Calculated properties

When bismuth-site tantalum in hexagonal Bi2Si3O9 in P63/m, #176 (1 out of 4) is calculated with RS-DDH, the calculated maximum bandgap in the neighbourhood of the Fermi energy is 4.199 eV and the calculated electronic gap between occupied and empty levels is 4.199 eV. When iron-site bismuth in L12 Fe3Ge (16.7% Bi doping) is calculated with PBEsol+DMFT, the maximum PM-phase persistent d-shell moment is 2.416 μB and the largest unscreened (instantaneous) d-shell local moment is 2.635 μB. We ran HSE06 on tetragonal MgLa2Rh3Ge4 in P-4m2, #115 and found that its DOS within ~0.4 eV of EF is 0.483 states/eV per atom. When orthorhombic CdZn4Se4Te in Imm2, #44 is calculated with PBEsol, the ΔEf is -0.58 eV per atom. When a (10-10)-oriented hexagonal Rb2NaP surface in P63/mmc, #194 (film thickness 13.7 Å) is calculated with r²SCAN, the CBM depth below vacuum is 2.19 eV. When a (0 1 0)-oriented orthorhombic Cr5Fe3 surface in Cmmm, #65 (film thickness 5.9 Å) is calculated with PBEsol (remark: doubtful), the DOS within ~0.2 eV of EF is 1.060 states/eV per atom, the spin polarization near EF is -3.61 % and the highest spin moment of any atom is 2.661 μB. When the (110) surface of Co4ZnGa3 in P4/mmm (6.0 Å film) is calculated with r²SCAN (remark: doubtful), the surface energy is 1.57 J/m2. When a (1 1 0)-oriented orthorhombic Zr2InAl surface in Pmmm, #47 (film thickness 10.0 Å) is calculated with AM05, the DOS within ~0.2 eV of EF is 0.954 states/eV per atom. When a (11-20)-oriented rhombohedral GaAlSe3 surface in R3c, #161 (film thickness 9.7 Å) is calculated with r²SCAN (remark: doubtful: the cells may differ in a second way, such as a distortion that only some of them made, so their differences needn't come from the stated change), the ionization potential is 6.05 eV. When As substituting for S (6-fold site) in RaMg2S3 in Immm (1 in 27) is calculated with r²SCAN, the a is 4.219 angstrom, the b-axis length is 5.253 angstrom, the unit-cell edge length c is 13.03 angstrom, the average distance from the impurity site to the 2 nearest atoms is 2.572 angstrom and the atomic volume change ΔΩ/Ω0 is 0.637 %. We ran rigid-ion Morse (force field) on a (11-20) slab of rhombohedral magnesium zirconium trioxide (MgZrO3) in R-3, #148 (film thickness 8.0 Å) and found that its surface energy is 2.11 J/m2. We ran N12 on ScZr2Bi in Cmcm and found that its DOS within ~0.2 eV of EF is 0.966 states/eV per atom. When a thin (110)-oriented layer of SrSiAs2 (film thickness ~10 Å, plane indexed on the ordered lattice) is calculated with LDA, the ionization potential is 4.48 eV. When gallium-site silicon (12-fold site) in hexagonal YCu4Ga6 in P-6m2, #187 (16.7% Si doping) is calculated with r²SCAN, the DOS within ~0.4 eV of EF is 0.280 states/eV per atom. When monoclinic Fe3Co2Pt4 in C2/m, #12 is calculated with PBEsol, the net magnetization is 1.49 μ_B/atom. We ran PET-OMat-S (machine-learned potential) on CaYRh2 in P4/mmm and found that its atomic volume is 20.3 Å^3/atom. When a (1 0 0)-oriented tetragonal ScRu2Ga2 surface in P4/mbm, #127 (film thickness 3.5 Å) is calculated with PBEsol, the work function φ is 4.29 eV. We ran r²SCAN on BaSr2Al2SnO9 in P-3m1 and found that its ΔEf is -2.72 eV per atom. We ran PBEsol on IrCoAl2 in P4/mmm and found that its ΔEf is -0.78 eV per atom. When a neutral zinc vacancy defect (site 2 of 7) in trigonal MgZn7S7Se in P3m1, #156 (48-atom simulation cell) is calculated with HSE06 (remark: doubtful: a hybrid seldom loses a moment, so this one has probably kept a false state from its start), the calculated maximum bandgap in the neighbourhood of the Fermi energy is 2.753 eV, the calculated electronic gap between occupied and empty levels is 0.000 eV, the M_tot per cell is 0.005 μB and the highest spin moment of any atom is 0.002 μB. When chlorine-site selenium (14-fold site) in trigonal YH6Cu3O6Cl3 in P-3m1, #164 (1 out of 6) is calculated with PBEsol (remark: not the ground state), the M_tot per cell is 5 μB and the highest spin moment of any atom is 0.579 μB. We ran TPSS on a neutral Sn vacancy in CaSn2O5 in Cmcm (48-atom cell) and found that its M_tot per cell is 2 μB and its highest spin moment of any atom is 0.732 μB. We ran LDA on silver-site cadmium in trigonal Ag2Zn7 in P-31m, #162 (1 out of 6) and found that its DOS within ~0.4 eV of EF is 0.311 states/eV per atom. When I substituting for Br (next to 1 Li) in LiSnBr3 in P-1 (1 in 18) is calculated with r²SCAN, the a is 4.370 angstrom, the b-axis length is 7.276 angstrom, the unit-cell edge length c is 10.28 angstrom, the mean dopant–nearest-neighbour distance is 2.771 angstrom and the atomic volume change ΔΩ/Ω0 is 1.582 %. When the (001) surface of AuAl in P4/nmm (5.3 Å film) is calculated with r²SCAN (remark: doubtful), the DOS within ~0.2 eV of EF is 0.272 states/eV per atom. We ran r²SCAN+rVV10 on tellurium-site antimony (site 1 of 3) in trigonal W3MoS5Te3 in P3m1, #156 (1 out of 9) and found that its a is 3.279 angstrom, its unit-cell edge length c is 26.49 angstrom, its average distance from the impurity site to the 3 nearest atoms is 2.779 angstrom and its atomic volume change ΔΩ/Ω0 is -0.329 %. We ran PBEsol on In3Cu2Co2Sb3 in P3m1 and found that its DOS within ~0.4 eV of EF is 0.475 states/eV per atom. When selenium-site chlorine (site 1 of 3) in a sheet of In6TeS2Se3 (16.7% Cl doping) is calculated with HSE06, the calculated maximum bandgap in the neighbourhood of the Fermi energy is 1.822 eV and the calculated electronic gap between occupied and empty levels is 0.000 eV. When nitrogen-site arsenic in tetragonal TaMoN in P4/nmm, #129 (6.25% As doping) is calculated with r²SCAN, the DOS within ~0.4 eV of EF is 0.279 states/eV per atom. When a neutral oxygen vacancy defect in cubic Cu6SnO8 in Fm-3m, #225 (30-atom simulation cell) is calculated with PBEsol, the DOS within ~0.4 eV of EF is 0.445 states/eV per atom. We ran optB86b-vdW on Sc substituting for Ti (site 1 of 3) in Ti3Ta4NbC4 in P3m1 (16.7% Sc) and found that its DOS within ~0.4 eV of EF is 0.693 states/eV per atom. We ran r²SCAN+D3(BJ) on trigonal BiSF in P3m1, #156 and found that its atomic volume is 20.1 Å^3/atom.